Computed values

Crystal  Symmetry  Method  Result
C17H19NO2S  Cc  r²SCAN+SOC  spin splitting of the valence band 0.00 meV; SOC-induced conduction-band spin splitting 0.00 meV
triclinic Bi₄V₂O₁₁  P1, no. 1  r²SCAN+SOC  spin splitting of the valence band 13 meV; α (VB spin splitting) 0.15 eV Å; SOC-induced conduction-band spin splitting 390 meV
C11H12Cl2N2OS2  P-1  r²SCAN+SOC  spin splitting of the valence band 0.00 meV; α (VB spin splitting) 0.00 eV Å; SOC-induced conduction-band spin splitting 0.00 meV; CB spin-splitting coefficient α 0.00 eV Å
HgTiTeO6  P-31c  r²SCAN+SOC  spin splitting of the valence band 0.00 meV; α (VB spin splitting) 0.00 eV Å; SOC-induced conduction-band spin splitting 0.00 meV; CB spin-splitting coefficient α 0.00 eV Å
orthorhombic AsHS₂  Pna2₁, no. 33  r²SCAN+SOC  spin splitting of the valence band 24 meV; SOC-induced conduction-band spin splitting 41 meV
monoclinic C₃H₅N₅  P2₁/c, no. 14  r²SCAN+SOC  spin splitting of the valence band 0.00 meV; α (VB spin splitting) 0.00 eV Å; SOC-induced conduction-band spin splitting 0.00 meV; CB spin-splitting coefficient α 0.00 eV Å
orthorhombic RhF₃  Cmc2₁, no. 36  r²SCAN+SOC  spin splitting of the valence band 15 meV; α (VB spin splitting) 0.07 eV Å; SOC-induced conduction-band spin splitting 0.00 meV
tetragonal Sr₅Bi₂O₂  P4/mmm, no. 123  r²SCAN+SOC  spin splitting of the valence band 0.00 meV; α (VB spin splitting) 0.00 eV Å; SOC-induced conduction-band spin splitting 0.00 meV; CB spin-splitting coefficient α 0.00 eV Å
monoclinic BaTeF  C2/m, no. 12  r²SCAN+SOC  spin splitting of the valence band 0.00 meV; α (VB spin splitting) 0.00 eV Å; SOC-induced conduction-band spin splitting 0.00 meV; CB spin-splitting coefficient α 0.00 eV Å
triclinic BaP₈  P-1, no. 2  r²SCAN+SOC  spin splitting of the valence band 0.00 meV; α (VB spin splitting) 0.00 eV Å; SOC-induced conduction-band spin splitting 0.00 meV; CB spin-splitting coefficient α 0.00 eV Å
monoclinic Cs₃Pb₂PaTe₆  C2/m, no. 12  r²SCAN+SOC  spin splitting of the valence band 0.00 meV; α (VB spin splitting) 0.00 eV Å; SOC-induced conduction-band spin splitting 0.00 meV; CB spin-splitting coefficient α 0.00 eV Å
monoclinic In₂Sn₂S₅  C2/m, no. 12  r²SCAN+SOC  spin splitting of the valence band 0.00 meV; α (VB spin splitting) 0.00 eV Å; SOC-induced conduction-band spin splitting 0.00 meV; CB spin-splitting coefficient α 0.00 eV Å
monoclinic C₁₀H₁₂ClNO₃  P2₁, no. 4  r²SCAN+SOC  spin splitting of the valence band 1 meV; SOC-induced conduction-band spin splitting 0.00 meV
Fr2Ag2ZrTe4  C222  r²SCAN+SOC  spin splitting of the valence band 17 meV; α (VB spin splitting) 0.22 eV Å; SOC-induced conduction-band spin splitting 3 meV; CB spin-splitting coefficient α 0.16 eV Å
tetragonal Rb₂BaPa₂S₇  I4/mmm, no. 139  r²SCAN+SOC  spin splitting of the valence band 0.00 meV; α (VB spin splitting) 0.00 eV Å; SOC-induced conduction-band spin splitting 0.00 meV; CB spin-splitting coefficient α 0.00 eV Å
orthorhombic CsSnPS₄  Pnma, no. 62  r²SCAN+SOC  spin splitting of the valence band 0.00 meV; α (VB spin splitting) 0.00 eV Å; SOC-induced conduction-band spin splitting 0.00 meV; CB spin-splitting coefficient α 0.00 eV Å